Formula & Space group & System & Functional & Smallest principal plasma frequency ħω_p [eV] & Reflectivity R(λ = 633 nm) [%] & Q_LSP (−ε′/ε″) at 633 nm & CIE L* & Color coordinate a* & Yellowness (b*) \\
\hline
LuPtGe & Pnma, #62 & wavelength: 633, thickness: 10 & r2SCAN & 3.75 & 42 & 0.00 & 72 & -2 & 3 \\